Computed values

Crystal  Space group  Case  Functional  Remark  Calculated E_gap [eV]
orthorhombic Zr2Al3 (1 0 0) surface  Fdd2  4.8 Å thick layer  HSE06  -  0.0
tetragonal TiCo4Ge6 (0 0 1) surface  I-42m  12.7 Å thick layer  HISS  -  0.0
tetragonal Na2MgSnSe4  I-4  -  PBEsol  -  1.7
Mg4Zr5  I4/mmm  (100) surface, 9.4 Å film  HSE06  -  0.0
Ti3MoN2  C2/m  (100) surface, 12.7 Å film  HISS  -  0.0
monoclinic Hf2Ti2SnS10  C2/m  2D sheet, 2-layer stack  HSE12s  -  1.5
rhombohedral La2SeF2Cl2  R-3m  2D sheet, 2-layer stack  LDA  -  2.5
CaCu2Zn2  I4/mmm  (100) surface, 8.2 Å film  PBEsol  -  0.0
tetragonal YCu4Al2  I4/mmm  -  vdW-DF3-opt2  -  0.0
trigonal CaPdSeO6 (11-20) surface  P312  10.0 Å thick layer  HSE06  -  2.0
monoclinic CrPtNi3  C2/m  -  HISS  -  0.0
tetragonal HfAuAg (1 1 0) surface  P4/mmm  9.9 Å thick layer  PBEsol  -  0.0
tetragonal LaScP (1 0 0) surface  I4/mmm  6.3 Å thick layer  r2SCAN  -  0.0
Rh2AgSn2  -  film with its surfaces parallel to the (100) planes, ~11 Å thick, indexed on the ordered crystal's axes, outermost Rh replaced by Co  HSE06  -  0.0
tetragonal Zr8Au (1 1 0) surface  I4/mmm  13.5 Å thick layer  HSE06  -  0.0
orthorhombic Y2Ni2Ga  Immm  -  r2SCAN-L  -  0.0
triclinic InGaAl10N10As2  P1  -  HSE06  doubtful  0.3
Sr4In2Ga  -  (10-11) film, about 14 Å thick (on the ordered crystal's own axes), with La for the outermost Sr  HSE06  -  0.0
orthorhombic BaGa2Al4 (1 1 0) surface  Cmmm  8.6 Å thick layer  MGGAC  -  0.0
trigonal Mg2Ag3In (10-10) surface  P-3m1  4.1 Å thick layer  vdW-DF-cx  -  0.0
tetragonal Zr5Te4 (0 0 1) surface  I4/m  3.8 Å thick layer  r2SCAN+SOC  doubtful: the gap is so narrow that the bands may be crossed or inverted  0.1
orthorhombic MgPd2  Pnma  -  r2SCAN  -  0.0
monoclinic Mo7WN8  C2/m  -  HSE06  -  0.0
tetragonal Co2Pt3Cu (1 0 1) surface  P4/mmm  5.2 Å thick layer  HSE12  -  0.0
YMn2Ga4  I4/mmm  -  r2SCAN+rVV10  -  0.0
tetragonal Y2Ge3N4O3 (1 0 0) surface  P-421m  3.9 Å thick layer  HSEsol  -  2.9
tetragonal Au3AgCu2 (1 0 1) surface  P4/mmm  10.9 Å thick layer  HSE06  -  0.0
orthorhombic ScZr2Fe  Pnma  -  HSE06  -  0.0
tetragonal Ir4Co5  I4/mmm  -  r2SCAN  -  0.0
FeIr2Rh  -  film with its surfaces parallel to the (100) planes, thickness ≈ 8 Å, indexed as {110} in the underlying tetragonal cell  HSE06  -  0.0
SrCaAuAl  Amm2  (010) surface, 8.7 Å film  BLYP  -  0.0
tetragonal HfNbSn (0 0 1) surface  I4/mmm  22.7 Å thick layer  PBEsol  -  0.0